DFT results

Task: estimate the r²SCAN-L result for neutral antisite Cu on the Ir sublattice in Mg4IrCu3 in P4/mmm, no. 123 (cell size N_atoms = 32).
Answer: near-Fermi-level density of states (DOS, window half-width ≈ 0.4 eV) 0.353 states/eV per atom

Task: estimate the AM05 result for Mo4AlS8 in F-43m, no. 216.
Answer: near-Fermi-level density of states (DOS, window half-width ≈ 0.4 eV) 0.524 states/eV per atom and largest atomic spin magnetic moment 0.001 μB

Task: estimate the MS-B86bl result for La2Ir4CuSi3 in P-4m2, no. 115.
Answer: near-Fermi-level density of states (DOS, window half-width ≈ 0.4 eV) 0.500 states/eV per atom

Q: What does DFT-r2SCAN give for NbWS2Se2 in P3m1, no. 156?
A: The near-Fermi-level density of states (DOS, window half-width ≈ 0.4 eV) is 0.363 states/eV per atom.

Task: estimate the DFT-PBEsol result for AgBi3Te4 in I4/mmm, no. 139.
Answer: near-Fermi-level density of states (DOS, window half-width ≈ 0.4 eV) 0.500 states/eV per atom and highest Gamma-point phonon wavenumber of the calculated cell 120.8 1/cm

Task: estimate the HSE12s result for a neutral C vacancy in Sn3Ge4C in P3m1 (32-atom cell).
Answer: near-Fermi-level density of states (DOS, window half-width ≈ 0.4 eV) 0.187 states/eV per atom

Task: estimate the DFT (LDA) result for MgYPd5As2 in P4/mmm, no. 123.
Answer: near-Fermi-level density of states (DOS, window half-width ≈ 0.4 eV) 0.337 states/eV per atom

Task: estimate the WC result for an Au-on-Ru substitution in ScRuAl5 in P4/mmm, no. 123 (1-in-4 replacement).
Answer: near-Fermi-level density of states (DOS, window half-width ≈ 0.4 eV) 0.335 states/eV per atom

Task: estimate the DFT-PBEsol result for HfTi2Ga2 in P4/mbm, no. 127.
Answer: near-Fermi-level density of states (DOS, window half-width ≈ 0.4 eV) 0.961 states/eV per atom, VRH shear modulus G 84.24 GPa, VRH Young's modulus 207.7 GPa, elastic constant C11 245.4 GPa, elastic constant C12 70.17 GPa and elastic constant C13 88.38 GPa

Q: What does r²SCAN+SOC give for a neutral Cu vacancy in Ag8Cu in P-3m1 (36-atom cell)?
A: The near-Fermi-level density of states (DOS, window half-width ≈ 0.4 eV) is 0.264 states/eV per atom.

Q: What does DFT-r2SCAN give for a Ru-on-Fe substitution (next to 8 Fe) in Fe3Al in Fm-3m, no. 225 (1-in-24 replacement)?
A: The near-Fermi-level density of states (DOS, window half-width ≈ 0.4 eV) is 0.764 states/eV per atom, the DOS spin polarization near E_F is -55.26 %, the total spin magnetic moment of the cell is 58.98 μB and the largest atomic spin magnetic moment is 2.705 μB.

Task: estimate the DFT-r2SCAN result for a neutral As vacancy in SrRu2GeAs in I4mm (25-atom cell).
Answer: near-Fermi-level density of states (DOS, window half-width ≈ 0.4 eV) 0.503 states/eV per atom